monoclinic BaSrGeS4 [P21/m], -1.6% uniaxial strain parallel to [100] by PBEsol → volume 25.6 Å³ per atom
trigonal CaHfN2O8 [P-3] by PBEsol → volume 10.8 Å³ per atom
monoclinic HfZrTi2S4Se4 [C2/m], pressure: 4 GPa by GFN1-xTB (tight binding) (remark: doubtful: it relaxed to a cell whose proportions differ from the given one's by over 8%) → volume 19.1 Å³ per atom
Ag4InGaB2S8 [C2] by HSE06 → volume 19.5 Å³ per atom
monoclinic MgPbZn2Se2S2 [Cm] by HSE06 → volume 23.4 Å³ per atom
cubic CoIn [Pm-3m] by r2SCAN-L → volume 15.1 Å³ per atom
rhombohedral Cd2AuZn3 [R-3m], biaxially strained by +2% in the (0001) plane by r2SCAN → volume 17.6 Å³ per atom
Co2CuPtPd2Si6 [Pm] by MACE-MPA-0 (machine-learned potential) (remark: doubtful: the cells may differ in a second way, such as a distortion that only some of them made, so their differences needn't come from the stated change) → volume 14.4 Å³ per atom